Simulation summary

With PBE, we obtain for MgZnO2 in R-3m a relative energy vs. C2/m ordering of 0.534 meV atom⁻¹.
With PBEsol, we obtain for monoclinic Y₂Sc₂InN₅ in Cm, monoclinic a relative energy vs. C2/m ordering of -2.494 meV atom⁻¹.